First-principles data

With DFT-r2SCAN, we obtain for rhombohedral Sm₃O₄F [R3̄m] a crystal density of 7.66 g/cm^3 and a decomposition energy (negative if stable) of 17 meV per atom. Calculations on orthorhombic scandium titanium boride (ScTiB₄) [Pmmm] with DFT-r2SCAN yield a crystal density of 4.07 g/cm^3, a decomposition energy (negative if stable) of 17 meV per atom, an atomisation energy per atom of 6.57 eV/atom and a density of states at the Fermi energy of 0.22 per eV per atom. Calculations on orthorhombic thallium barium oxide (TlBaO₃) [Imma] with DFT-r2SCAN yield a crystal density of 8.20 g/cm^3, a decomposition energy (negative if stable) of 149 meV per atom, an atomisation energy per atom of 4.02 eV/atom and a density of states at the Fermi energy of 0.28 per eV per atom. Calculations on tetragonal perovskite TiSnO₃ with DFT-r2SCAN yield a crystal density of 5.37 g/cm^3, a decomposition energy (negative if stable) of 94 meV per atom and an atomisation energy per atom of 5.76 eV/atom. With rev-vdW-DF2, we obtain for rhombohedral tin telluride (Sn₄Te₃) [R3̄m] a crystal density of 6.52 g/cm^3, a decomposition energy (negative if stable) of 100 meV per atom and a density of states at the Fermi energy of 0.47 per eV per atom. Calculations on cubic NiBi₂ intermetallic [Fm3̄m] with r2SCAN+rVV10 yield a crystal density of 11.10 g/cm^3, a decomposition energy (negative if stable) of 89 meV per atom, an atomisation energy per atom of 3.25 eV/atom and a density of states at the Fermi energy of 0.38 per eV per atom. Calculations on Ag2BeSiSe4 [Pmn21] with DFT-r2SCAN yield a crystal density of 5.26 g/cm^3, a decomposition energy (negative if stable) of 48 meV per atom and an atomisation energy per atom of 3.49 eV/atom. Calculations on Ca5Sm2Ir [R-3m] with DFT-r2SCAN yield a crystal density of 3.71 g/cm^3 and a density of states at the Fermi energy of 1.029 per eV per atom. With r2SCAN+rVV10, we obtain for TiSCl [Pmmn] a crystal density of 3.22 g/cm^3, a decomposition energy (negative if stable) of 31 meV per atom, an atomisation energy per atom of 4.89 eV/atom and a density of states at the Fermi energy of 0.34 per eV per atom. With r2SCAN+rVV10, we obtain for rhombohedral NbTeI [R3m] a crystal density of 6.60 g/cm^3, a decomposition energy (negative if stable) of 10 meV per atom and an atomisation energy per atom of 4.19 eV/atom. Calculations on tetragonal Ta₃Re intermetallic [P4/mmm] with DFT-r2SCAN yield a crystal density of 17.75 g/cm^3, a decomposition energy (negative if stable) of 18 meV per atom, an atomisation energy per atom of 8.14 eV/atom and a density of states at the Fermi energy of 0.59 per eV per atom. Experiment gives AgAlS2 (I-42d) a density of 3.94 g/cm³ (chalcopyrite). With r2SCAN+rVV10, we obtain for chalcopyrite AgAlS2 [I-42d] a crystal density of 3.94 g/cm^3 and an atomisation energy per atom of 4.17 eV/atom. With DFT-r2SCAN, we obtain for trigonal Sr₂CaTi₃Pd₆Sb₆ [P3̄m1] a crystal density of 7.26 g/cm^3, a decomposition energy (negative if stable) of 12 meV per atom, an atomisation energy per atom of 4.13 eV/atom and a density of states at the Fermi energy of 0.38 per eV per atom. With r2SCAN+D4, we obtain for orthorhombic niobium gallium silicide (NbGaSi) [Fdd2] a crystal density of 6.86 g/cm^3, a decomposition energy (negative if stable) of 98 meV per atom and a density of states at the Fermi energy of 0.30 per eV per atom. With DFT-r2SCAN, we obtain for rhombohedral LiCu₃Ge₂O₆ [R3̄c] a crystal density of 5.86 g/cm^3, a decomposition energy (negative if stable) of -27 meV per atom and an atomisation energy per atom of 4.61 eV/atom. With DFT-PBEsol, we obtain for tetragonal Cu₅CdSn₂Te₄Se₄ [P4̄2m] a crystal density of 6.10 g/cm^3, a decomposition energy (negative if stable) of 45 meV per atom and a density of states at the Fermi energy of 0.29 per eV per atom.